- h-BN (P63/mmc), C on B's site next to a vacancy of N, at the measured lattice, charge +1, spin 1/2, about C2v symmetry, nucleus: B with 3 N at 1.42 to 1.48 Å, 2.42 Å from the atom with the most spin, mean of 2 alike: HSE06 (remark: in a test radical the isotropic part was over 25% off the all-electron value) isotropic ¹¹B hyperfine coupling constant 26.0 MHz, ¹¹B anisotropic hyperfine constant b (A∥ = a + 2b) 3.09 MHz